1. Zr2GaN (space group R3m), neutral Zr vacancy (site 1 of 2), 28-atom cell: HISS density of states within about 0.4 eV of the Fermi energy 0.296 states/eV per atom
2. SnInAu8Pd2 (space group P-1, no. 2): SCAN+rVV10 density of states within about 0.4 eV of the Fermi energy 0.310 states/eV per atom
3. CoTa4P (space group P4/mcc, no. 124), neutral cobalt vacancy, 24 atoms per supercell: DFT-PBEsol density of states within about 0.4 eV of the Fermi energy 0.817 states/eV per atom
4. Ni6BSi2 (space group P31m), Ge substituting for Si, 1 in 6: DFT (r2SCAN) density of states within about 0.4 eV of the Fermi energy 0.466 states/eV per atom
5. Ni8Sb (space group I4/mmm): MVS density of states within about 0.4 eV of the Fermi energy 1.216 states/eV per atom, electron spin polarization in an energy window around E_F -70.86 %, maximum atom-resolved spin moment 0.607 μ_B
6. B2 NiAl (space group Pm-3m), W substituting for Al, 1 in 16: PBEsol+SOC density of states within about 0.4 eV of the Fermi energy 0.520 states/eV per atom
7. Al2Nb3ZrC2 (space group P3m1, no. 156), phosphorus replacing carbon (next to 3 Nb and 3 Zr), site fraction 1/8: DFT (r2SCAN) density of states within about 0.4 eV of the Fermi energy 0.386 states/eV per atom
8. FeRh4AuGa2 (space group P4/mmm), neutral Fe-on-Ga antisite (next to 4 Fe and 8 Rh), 32-atom cell: r²SCAN-L density of states within about 0.4 eV of the Fermi energy 0.708 states/eV per atom, electron spin polarization in an energy window around E_F -2.39 %, net spin magnetic moment per cell 22.44 μ_B, maximum atom-resolved spin moment 3.118 μ_B
9. Hf4CoAg (space group P4/mmm), Au substituting for Ag, 1 in 4: r²SCAN+rVV10 density of states within about 0.4 eV of the Fermi energy 0.621 states/eV per atom, electron spin polarization in an energy window around E_F -2.49 %, net spin magnetic moment per cell 3.961 μ_B, maximum atom-resolved spin moment 1.373 μ_B
10. SnCuCa (space group Pnma, no. 62): hybrid DFT (HSE06) density of states within about 0.4 eV of the Fermi energy 0.344 states/eV per atom
11. Bi2RhZr6 (space group P-62m, no. 189), lead replacing bismuth, site fraction 1/6: DFT (r2SCAN) density of states within about 0.4 eV of the Fermi energy 0.823 states/eV per atom
12. Au3BaGe (space group C2/m, no. 12), silver replacing gold (4-fold site), site fraction 1/18: hybrid DFT (HSE06) density of states within about 0.4 eV of the Fermi energy 0.337 states/eV per atom
13. Ru2Ba3NaO9 (space group P-3m1, no. 164), strontium replacing barium (site 1 of 2), site fraction 1/6: DFT (r2SCAN) density of states within about 0.4 eV of the Fermi energy 0.627 states/eV per atom
14. Rh3ScSi7 (space group R-3c, no. 167), arsenic replacing silicon (8-fold site), site fraction 1/28: DFT (r2SCAN) density of states within about 0.4 eV of the Fermi energy 0.247 states/eV per atom
15. In4N3P (space group P3m1, no. 156): DFT-PBEsol density of states within about 0.4 eV of the Fermi energy 0.087 states/eV per atom
16. Ti4O5 (space group I4/m, no. 87), lead replacing titanium, site fraction 1/16: r²SCAN+SOC density of states within about 0.4 eV of the Fermi energy 0.450 states/eV per atom
17. Co3Rh (space group P6_3/mmc, no. 194): DFT-PBEsol density of states within about 0.4 eV of the Fermi energy 1.220 states/eV per atom, electron spin polarization in an energy window around E_F -10.60 %, maximum atom-resolved spin moment 1.706 μ_B
18. Rh3Ni (space group I4/mmm), neutral Ni vacancy, 32-atom cell: DFT-PBEsol density of states within about 0.4 eV of the Fermi energy 1.468 states/eV per atom, electron spin polarization in an energy window around E_F -4.00 %, net spin magnetic moment per cell 4.723 μ_B, maximum atom-resolved spin moment 0.600 μ_B
19. CuCaO2 (space group Cmmm, no. 65), neutral calcium vacancy, 32 atoms per supercell: DFT (r2SCAN) density of states within about 0.4 eV of the Fermi energy 0.543 states/eV per atom
20. ScRhCuSi2 (space group I-4m2): DFT (r2SCAN) density of states within about 0.4 eV of the Fermi energy 0.538 states/eV per atom
21. Fe3MnHf4 (space group P4/mmm, no. 123), neutral hafnium vacancy (next to 4 Fe and 4 Mn), 32 atoms per supercell: DFT (r2SCAN) (remark: doubtful) density of states within about 0.4 eV of the Fermi energy 0.497 states/eV per atom, electron spin polarization in an energy window around E_F -40.83 %, net spin magnetic moment per cell 7.461 μ_B, maximum atom-resolved spin moment 2.811 μ_B
22. NbTi4Zr2N7 (space group Immm, no. 71), manganese replacing titanium (site 1 of 2), 25% Mn substitution: DFT-PBEsol density of states within about 0.4 eV of the Fermi energy 0.444 states/eV per atom, electron spin polarization in an energy window around E_F 4.47 %, net spin magnetic moment per cell 3.354 μ_B, maximum atom-resolved spin moment 3.042 μ_B
23. Au3BaSi (space group I4mm, no. 107), neutral barium self-interstitial, 25 atoms per supercell: r²SCAN+SOC density of states within about 0.4 eV of the Fermi energy 0.362 states/eV per atom
24. TaSi3C4 (space group Amm2): DFT (r2SCAN) density of states within about 0.4 eV of the Fermi energy 0.252 states/eV per atom
25. AlRuTa8C6 (space group P-6m2, no. 187): revTPSS density of states within about 0.4 eV of the Fermi energy 0.354 states/eV per atom
26. Ga6Fe6Hf (space group Immm, no. 71): AM05 density of states within about 0.4 eV of the Fermi energy 0.635 states/eV per atom, electron spin polarization in an energy window around E_F -27.99 %, maximum atom-resolved spin moment 1.869 μ_B
27. V3WSeTe7 (space group Cm, no. 8): DFT (r2SCAN) density of states within about 0.4 eV of the Fermi energy 0.272 states/eV per atom, electron spin polarization in an energy window around E_F 33.41 %, maximum atom-resolved spin moment 1.262 μ_B
28. Al7Cr (space group Fm-3m, no. 225), neutral aluminum vacancy (next to 10 Al and 2 Cr), 32 atoms per supercell: mBEEF density of states within about 0.4 eV of the Fermi energy 0.372 states/eV per atom, electron spin polarization in an energy window around E_F 12.24 %, maximum atom-resolved spin moment 3.496 μ_B
29. Sc2GeSe (space group R-3m, no. 166): DFT (LDA) density of states within about 0.4 eV of the Fermi energy 0.276 states/eV per atom
30. Hf2Se3Te (space group P3m1, no. 156), arsenic replacing tellurium (site 1 of 2), site fraction 1/8: HISS density of states within about 0.4 eV of the Fermi energy 0.070 states/eV per atom
31. Zr2Rh2Ag (space group P4/mbm), Hf substituting for Zr, 1 in 12: SG4 density of states within about 0.4 eV of the Fermi energy 0.689 states/eV per atom
32. CuRu2O6 (space group P4_2/mnm, no. 136), neutral copper vacancy, 36 atoms per supercell: DFT (r2SCAN) density of states within about 0.4 eV of the Fermi energy 0.543 states/eV per atom